When hexagonal AlAgMg2 [P6_3/mmc] is calculated with PBEsol, the bulk modulus B0 is 65 GPa.

When NiAgCu3 [R3m] is calculated with MACE-MPA-0 (machine-learned potential), the bulk modulus B0 is 127 GPa.

When orthorhombic BeRb2O2 [Ibam] is calculated with HSE06, the bulk modulus B0 is 23 GPa.

When MgLaNi2As2 [P-3m1] is calculated with SevenNet-0 (machine-learned potential), the bulk modulus B0 is 101 GPa.

We ran PET-MAD-S 1.6 (machine-learned potential) on orthorhombic rubidium pentafluoroantimonate [Cmcm] and found that its bulk modulus B0 is 25 GPa.

We ran PET-MAD-S 1.6+D3(BJ) (machine-learned potential) on monoclinic Ga4Br3Cl [Cm] (remark: doubtful: it relaxed to a cell whose proportions differ from the given one's by over 8%) and found that its bulk modulus B0 is 19 GPa.

We ran PBEsol on NbPt3 [P63/mmc] and found that its bulk modulus B0 is 282 GPa.

We ran PET-OMat-S (machine-learned potential) on In2Ga5P3Sb4 [R3m] and found that its bulk modulus B0 is 51 GPa.